1. (100)-oriented CoAuAs2S2 surface [No. 4], 11.8 Å thin film: DFT (PBE) mean distance to the closest neighbouring atom 2.341 Å, vertical distance between the film's topmost and bottommost nuclei 10.26 Å, closest atom–atom distance 2.199 Å
2. (110)-oriented TiNiCuZn surface [No. 99], 8.6 Å thin film: DFT (PBE) mean distance to the closest neighbouring atom 2.480 Å, vertical distance between the film's topmost and bottommost nuclei 6.676 Å, closest atom–atom distance 2.386 Å